{"compound": "gas-phase reaction LaHCl2 → LaCl2 + H", "method": "PBE0-D3(BJ)", "d(La-H) to the leaving ligand in the reactant [Å]": 2.079, "sum of Wiberg-Mayer bond orders to the leaving ligand": 0.86, "relaxed force constant of the breaking bond [N/m]": 109, "net Bader charge on the leaving group in the reactant [e]": -0.62, "electronic dissociation energy to unrelaxed fragments [kJ/mol]": 285}